DFT results

According to r²SCAN, an O atom (of a hydroxyl; neighbours Ga at 1.89 Å (which has 5 O), Zn at 1.95 Å (4 O); H at 0.968 Å; 0.97 Å from the defect) at interstitial H (charge +1; as a hydroxyl; nearest metals Zn at 2.4 Å, Ga at 2.4 Å, Ga at 2.6 Å, Zn at 2.6 Å and Ga at 2.8 Å) in amorphous Ga-Zn oxide (Ga:Zn = 2:1) (remark: such values missed their lab check; a learned potential made the glass; includes a lasting rearrangement of the glass) has an electric quadrupole coupling constant C_Q of the O-17 nucleus of 7.21 MHz and an electric field gradient asymmetry parameter of 0.70.
At the r²SCAN level, an O atom (bonded to 2 In and 2 Ga; 2.86 Å from the defect) at an O vacancy (charge +2; the missing O was bonded to 1 In, 1 Ga and 1 Zn; nearest metals Ga at 2.4 Å, Zn at 2.6 Å, In at 2.6 Å, Ga at 2.8 Å and Ga at 2.9 Å) in amorphous In-Ga-Zn oxide (In:Ga:Zn = 1:4:1) (remark: such values missed their lab check; a learned potential made the glass; the sign means little, as η is near 1) shows an electric quadrupole coupling constant C_Q of the O-17 nucleus of 2.08 MHz and an electric field gradient asymmetry parameter of 0.94.
According to HSE06 on r2SCAN geometries, an O atom (bonded to 3 In and 1 Ga; 2.66 Å from the defect) at an O vacancy holding one H (charge +1; as H on metal; the missing O was bonded to 3 In and 1 Ga; nearest metals In at 2.1 Å, In at 2.3 Å, In at 2.3 Å, Ga at 2.4 Å and Ga at 3.7 Å) in amorphous In-Ga-Zn oxide (In:Ga:Zn = 3:2:1) (remark: such values missed their lab check; a learned potential made the glass) has an electric quadrupole coupling constant C_Q of the O-17 nucleus of 1.80 MHz.
According to LAK on r2SCAN geometries, an O atom (bonded to 1 In and 2 Ga; 3.15 Å from the defect) at an O vacancy holding one H (charge +1; as H on metal; the missing O was bonded to 1 In and 2 Ga; nearest metals Ga at 1.9 Å, Ga at 2.1 Å, In at 2.2 Å, Ga at 3.6 Å and Ga at 3.6 Å) in amorphous In-Ga oxide (In:Ga = 1:5) (remark: such values missed their lab check; a learned potential made the glass; the sign means little, as η is near 1) has an electric quadrupole coupling constant C_Q of the O-17 nucleus of -5.17 MHz.